{"formula": "CaWON2", "sg": "P1", "xc": "DFT (r2SCAN)", "remark": "signs depend on the cell's orientation", "second-harmonic coefficient (d14) [pm/V]": 12.4, "second-harmonic coefficient (d12) [pm/V]": 9.03, "second-harmonic coefficient (d16) [pm/V]": 7.58, "second-harmonic coefficient (d13) [pm/V]": 7.49}